Computed values

Task: estimate the GW (G0W0 from HSE06) result for Rb2HgSe2 in C2/m.
Answer: calculated minimum vertical band gap 3.400 eV

Task: estimate the rSCAN result for MgNi2O4 in I41/a (spins ferromagnetic).
Answer: magnetic moment 0.29 μB per atom

Task: estimate the GGA-PBEsol result for Co2In2Cu in R3m (remark: doubtful).
Answer: magnetic moment 0.41 μB per atom

Q: What does MACE-MPA-0 (machine-learned potential) give for ZrCrNb2C4 in C2/m?
A: The lowest zone-centre optic mode frequency (negative when imaginary) is -74.39 1/cm.